Simulation summary

Compound & System & Method & Remark & Isotropic ¹⁷⁷Hf hyperfine coupling a [MHz] & Axial ¹⁷⁷Hf hyperfine coupling b (A∥ = a + 2b) [MHz] \\
\hline
m-HfO$_2$ & aluminum dopant on a hafnium site neighboring a scandium dopant on a hafnium site, charge -1, spin 1/2, about C1 symmetry, nucleus: Hf with 7 O at 2.07 to 2.22 Å, 3.14 Å from the atom with the most spin & HSE06 & this charge is never the stable one; the isotropic part lacks core polarization & -7.38 & -0.30 \\